Computed values

bare (100) face of TiN, reaction Ru(tmm)(CO)3 → Ru(tmm)(CO)2* + CO* (Ru(tmm)(CO)3 = tricarbonyl(trimethylenemethane)ruthenium) at a full inhibitor layer of 2,2,6,6-tetramethyl-3,5-heptanedione (enol) (bound by Hthd → C11H19O2* + ½ H2; 1.7 per nm²), in-plane cell area 1.78 nm² by r²SCAN+rVV10 (remark: not checked against measurements) => reaction energy (from the separated reactants to the adsorbed products) -0.06 eV
methylated amorphous SiO2 as a model for SiOCH, with 2.8 Si–CH3 nm⁻² and 1.4 OH nm⁻², H2 adsorbed on a full inhibitor layer of butanoic acid (bound by nPrCOOH + OH* → C4H7O2* + H2O; 0.7 per nm²), in-plane cell area 1.45 nm² by HSE06-D3(BJ)//r²SCAN+rVV10 (remark: r2SCAN+rVV10 missed its lab check on layers' densities and losses; one patch of a glass that a learned potential made; the slab may have a lower form) => molecular adsorption energy (negative if bound) -0.12 eV
amorphous HfO2 with 6.7×10¹⁴ OH/cm², reaction Ge2H6 → GeH2(GeH3)* + H*, 10 Pa gas pressure, 1.19 nm² cell by transition-state theory on HSE06-D3(BJ)//r²SCAN+rVV10 (remark: r2SCAN+rVV10 missed its lab check on sticking probabilities; one patch of a glass that a learned potential made; other bonds change too; with estimated vibrations) => log10 of the rate constant of the reaction from the adsorbed state in s⁻¹ (250 °C) -2.6
Ru(0001) (clean surface), inhibitor layer of octylphosphonic acid (bound by OctPO3H2 → PC8H18O3* + ½ H2), in-plane cell area 1.57 nm² by RPBE//r²SCAN+rVV10 (remark: r2SCAN+rVV10 missed its lab check on layers' densities and losses) => saturation coverage (until sites run out or further molecules gain over 2.0 eV less than the first) 5.7 molecules per nm²
W(110) (clean surface), reaction C5H14NSi* + H2 → SiMe3(NMe2) + H* at a full inhibitor layer of (dimethylamino)trimethylsilane (bound by SiMe3(NMe2) → SiC5H14N* + ½ H2; 2.0 per nm²), in-plane cell area 1.48 nm² by optB88-vdW//r²SCAN+rVV10 (remark: r2SCAN+rVV10 missed its lab check on layers' densities and losses) => reaction energy (from the separated reactants to the adsorbed products) -0.49 eV, reaction energy (from the separated reactants to the separated products) 0.57 eV, desorption energy of the gaseous product 1.07 eV
Cu(111) (clean surface), reaction [C2H3O2]* + CoCp(CO)2 → [C2H3O2]Co(C5H5)(CO)* + CO (CoCp(CO)2 = dicarbonyl(cyclopentadienyl)cobalt) at a full inhibitor layer of acetic acid (bound by AcOH → C2H3O2* + ½ H2; 6.7 per nm²), in-plane cell area 1.48 nm² by r²SCAN+rVV10 (remark: its electronic state is in doubt) => reacting Co-O distance at the transition state 2.01 Å, reacting Co-C distance at the transition state 2.11 Å